Simulation summary

HSE06 on r2SCAN geometries predicts that an O atom (bonded to 2 Ga and 1 Zn; 3.85 Å from the defect) at an O vacancy holding two H (charge +2; as one H on metal and a hydroxyl; the missing O was bonded to 2 Ga and 1 Zn; nearest metals Ga at 1.7 Å, Ga at 2.1 Å, Zn at 2.2 Å, Zn at 3.3 Å and Zn at 3.5 Å) in amorphous Ga-Zn mixed oxide with a molar Ga-to-Zn ratio of 1:1 (remark: such values missed their lab check; a learned potential made the glass) has an oxygen-17 quadrupolar coupling C_Q of 5.20 MHz.
RPBE//r2SCAN+rVV10 predicts that the reaction OH(surface) + 1/2 Cl2(g) → Cl(surface) + 1/2 O2(g) + 1/2 H2(g) on hydroxylated rutile SnO2(110), with 4.7 terminal OH and 4.7 bridging OH per nm², after replacing 2.3 OH per nm² by Cl (1.29 nm² cell) (remark: not checked against measurements; sensitive to the slab's thickness) has a mean ΔE_rxn from zero up to this coverage of 1.19 eV.